Calculated properties

## low-cristobalite SiO₂ (101) facet terminated by single silanols at 4.9/nm², O atom (in ClMoO2; bonded to Mo; accepting an H bond from O; one of 2 alike) of the adsorbed product of the step O-SiMe3* + MoO2Cl2 → O-MoO2Cl* + SiMe3Cl (earlier: SiMe3(NMe2) binds at O-H and loses NMe2 as HNMe2), adsorbate coverage of 0.61 per nm²
HSE06 ΔSCF on r2SCAN+rVV10 geometries results
remark: its lab check passed, but had no case like this; the product may have lower forms
core-level O 1s binding energy (from the vacuum level of the adsorbate-free surface, calibrated to one measured line): 537.28 eV
core-level O 1s binding-energy shift (relative to the substrate's own line): -0.67 eV

## amorphous 1:3:2 indium-gallium-zinc oxide, O atom (bonded to 3 Ga; 3.81 Å from the defect) at an O vacancy holding one H (charge -1; as H on metal; the missing O was bonded to 2 In, 1 Ga and 1 Zn; nearest metals In at 2.0 Å, In at 2.2 Å, Ga at 2.2 Å, Zn at 2.3 Å and Ga at 3.5 Å)
DFT-r2SCAN results
remark: not checked against measurements; a learned potential made the glass; metals trap two of the electrons, and in HSE06 such forms are almost never as stable as charge +1; without the cell's charged background, about 0.2 eV higher per unit of positive charge; with the core hole its sign may differ
initial-state O 1s binding-energy shift (relative to its element's mean in the defect-free film): 0.27 eV
initial-state O 1s binding-energy shift (relative to the same atom without the defect): 0.00 eV

## dissociation of cyclo[C(CCH₂)CHCHCHCH]* into cyclo[C(CCH₂)CCHCHCH]* and H* on the Ru/Si-terminated (110) slab of CsCl-type RuSi
optB88-vdW//rev-vdW-DF2 results
remark: not checked against measurements
reaction energy (each species adsorbed separately): -0.15 eV

## amorphous 3:1:1 indium-gallium-zinc oxide, In atom (neighbours O at 2.04, 2.12, 2.23, 2.25 and 2.46 Å; H at 1.96 Å; nearest metal Ga at 3.00 Å; 1.96 Å from the defect) at interstitial H (charge -1; as H on metal; nearest metals In at 2.0 Å, In at 2.0 Å, In at 2.8 Å, In at 2.9 Å and In at 3.0 Å)
LAK on r2SCAN geometries results
remark: such values missed their lab check, which had only other elements; a learned potential made the glass; usually not the lowest form at this charge; includes a lasting rearrangement of the glass; the sign means little, as η is near 1
quadrupole coupling C_Q of ¹¹⁵In: -279 MHz
field-gradient asymmetry η: 0.97

## CHCHCHCHCHO* → CHCHCHCHCO* + H* on Rh(111)
harmonic transition-state theory on RPBE//rev-vdW-DF2 results
log10 of the forward rate constant in s⁻¹ (200 °C): 10.8
log10 of the forward rate constant in s⁻¹ (300 °C): 11.2
log10 of the forward rate constant in s⁻¹ (400 °C): 11.5
log10 of the backward rate constant in s⁻¹ (300 °C, per site at unit coverages): 6.1

## Ti(N(CH₃)₂)3 → Ti(N(CH₃)₂)2 + N(CH₃)₂ (all species adsorbed, Al₃Ti(110), Al termination)
optB88-vdW//rev-vdW-DF2 results
remark: the same calculation in rev-vdW-DF2 missed its lab check; the program warned about an electronic state
activation barrier from the adsorbed reactant: 1.04 eV

## a-Al₂O₃ with Pt(111) top and bottom electrodes, model's 5 Al atoms bonded to six O in the amorphous Al2O3 in a stack
PBEsol on r2SCAN geometries results
remark: atoms' shifts narrowly missed their lab check; one small model of the interface; the shift's zero is unsure by a few tenths of an eV; the frozen core made Al's shifts 12% off in test molecules
mean initial-state Al 2p binding-energy shift (relative to the mean line 3 to 5.5 Å from the metal in the amorphous Al2O3): 0.27 eV
lowest initial-state Al 2p binding-energy shift (relative to the mean line 3 to 5.5 Å from the metal in the amorphous Al2O3): -0.33 eV
highest initial-state Al 2p binding-energy shift (relative to the mean line 3 to 5.5 Å from the metal in the amorphous Al2O3): 0.86 eV

## an isolated pair of neutral N and Pd atoms, lowest electronic state found, classical scattering by the repulsive part of the potential, N striking Pd at rest, by laboratory energy
scalar-relativistic r2SCAN results
remark: not checked against measurements
nuclear stopping cross section (at 113 eV): 57.2 eV Å²
nuclear stopping cross section (at 339 eV): 105 eV Å²
nuclear stopping cross section (at 1132 eV): 179 eV Å²
nuclear stopping cross section (at 3395 eV): 241 eV Å²

## epitaxial Re strained to the in-plane lattice of Pd(110), 1 monolayer
r2SCAN+rVV10 results
remark: the program warned about an electronic state; the slab's magnetism may be an artefact
work function: 4.70 eV
shortest distance from the first layer to substrate Pd: 2.53 Å
Bader charge per atom of the first layer: 0.37 e
magnitude of the top layer's Hirshfeld spin moment per atom: 0.76 μB
top layer's d-band centre relative to the Fermi level: -1.01 eV

## non-crystalline InGaZnO₄, one He atom, transition-state structure in a ring of 3 Ga, 1 Zn and 4 O atoms at the bottleneck of a single cell, with a closest contact of 2.05 Å (He–O), centered 1.67 Å from the nearest atom in the unperturbed amorphous network
r2SCAN+rVV10 results
remark: a learned potential made the glass
harmonic wavenumber of the guest with the glass held still (highest mode): 790 cm-1
harmonic wavenumber of the guest with the glass held still (2nd highest mode): 460 cm-1

## Gd- and Ta-codoped o-Hf₀.₅Zr₀.₅O₂ (Pca2₁), Gd at 12.5% and Ta at 12.5% of the cation sublattice, unstressed, a single quasi-random Hf₁₂Zr₁₂Gd₄Ta₄O₆₄ supercell, uniform P reversal in which polar and spacer layers trade places
DFT (LDA) results
remark: not checked against measurements
energy of the reversed state relative to the start, with the dopants left in place: -9.3 meV per formula unit
spontaneous polarization (half the charge switched along c): 55.4 μC/cm²

## layer-ordered wurtzite AlN with B on 16.7% of cation sites, filling one basal plane after the next adjacent one, single-domain configuration, supercell of Al₄₀B₈N₄₈, σij = 0 for all components
r2SCAN+rVV10 results
clamped-ion piezoelectric constant e33: -0.47 C/m²
internal-strain part of the piezoelectric constant e33: 2.06 C/m²
clamped-ion elastic constant C33: 516 GPa

## bare Mo(110) surface, intact adsorbed Pt(MeCp)Me3, adsorbate coverage of 0.89 per nm²
r2SCAN on r2SCAN+rVV10 geometries results
remark: partly dissociated, with a bond stretched by over 18%
work function with the adsorbate: 3.87 eV

## amorphous Ga-Zn-O with Ga:Zn = 1:1, O atom (bonded to 2 Ga and 1 Zn; 2.73 Å from the defect) at interstitial H (charge +1; as a hydroxyl; nearest metals Ga at 2.3 Å, Zn at 2.3 Å, Ga at 2.4 Å, Ga at 2.6 Å and Zn at 2.8 Å)
DFT-r2SCAN results
remark: such values missed their lab check; a learned potential made the glass
quadrupole coupling C_Q of ¹⁷O: 4.71 MHz
field-gradient asymmetry η: 0.61

## an extra Ba atom in organosilicate glass (SiCOH) with one methyl group to each Si, charge +2, mean over cells
r2SCAN+rVV10 on r2SCAN geometries results
remark: not checked against measurements; the glass is a bond-switching model; a saddle is unconfirmed
barrier to migrate 10 Å from its lowest site: 1.36 eV

## the aqueous conversion of [Ga(NH3)3(H2O)3]³⁺ (octahedral, singlet) to [Ga(NH3)3(H2O)2]³⁺ (trigonal bipyramidal, singlet), balanced by liquid water
r2SCAN-D4/SMD//B3LYP-D4 with no outer waters results
remark: not checked against measurements
standard Gibbs energy change at 25 °C: 21.5 kJ/mol